First-principles data

r²SCAN predicts that a neutral Zr-on-Ni antisite in Zr4NiCu (I422) (24-atom cell) has a density of states within about 0.4 eV of the Fermi level of 1.140 states/eV per atom.

vdW-DF2 gives the (0001) surface of IrPt3Sb8 (R-3) (7.5 Å film) a density of states within about 0.2 eV of the Fermi level of 0.577 states/eV per atom.